Calculated properties

With DFT (PBEsol), we obtain for Pb6SeTe5 [No. 10] (+4.5% shear strain between [100] and [001]) a mean distance to the closest neighbouring atom of 3.113 Å, a shortest bond length from Se to its first coordination sphere of 3.028 Å and a maximum first-shell bond length around selenium of 3.138 Å.